First-principles data

Crystal, Space group, System, Functional, Remark, Result
chemisorbed O atom on cyclopentadienyl-modified Mo(110) (1.7 ligands/nm²), -, 1.75 nm² surface supercell, rev-vdW-DF2, -, "d_min(O–Mo), adsorbate O to surface Mo 2.04 Å"
0.25 ML O(fcc)/Ir(111)-(2×2), -, "O atom (bonded to C; O-C 1.20 Å) of intact adsorbed CoCp(CO)2, areal coverage of 0.98 per square nanometer", RPBE ΔSCF on r2SCAN+rVV10 geometries, "not checked against measurements; partly dissociated, with a bond stretched by over 18%; at best metastable, as a reacted form is lower; a bond of the surface opens", "core-level O 1s binding-energy shift (relative to O bonded to C in gaseous CoCp(CO)2, after adding the adsorbate-free surface's work function) -3.46 eV"
wurtzite ZnO, P63mc, "S_O, neutral, defect concentration 1 × 10²⁰ cm⁻³", r2SCAN + T-matrix and Boltzmann transport, this method missed its lab check, average phonon-defect scattering rate at 1.5 THz due to the mass difference only 0.051 ns⁻¹; average phonon-defect scattering rate at 2 THz due to the mass difference only 0.17 ns⁻¹; average phonon-defect scattering rate at 3 THz due to the mass difference only 1.3 ns⁻¹; average phonon-defect scattering rate at 4 THz due to the mass difference only 0.98 ns⁻¹
amorphous In-Zn-O with In:Zn = 1:5, -, "O atom (neighbours Zn at 1.95 Å (which has 4 O), Zn at 2.03 Å (4 O), Zn at 2.07 Å (4 O), In at 2.14 Å (4 O); 2.54 Å from the defect) at an O vacancy holding one H (charge +1; as H on metal; the missing O was bonded to 1 In and 4 Zn; nearest metals Zn at 1.8 Å, Zn at 2.2 Å, In at 2.2 Å, Zn at 2.6 Å and Zn at 2.7 Å)", LAK ΔSCF on r2SCAN geometries, "not checked against measurements; a learned potential made the glass; without the cell's charged background, about 0.2 eV higher per unit of positive charge", O 1s BE shift vs. mean O BE of the defect-free film 0.19 eV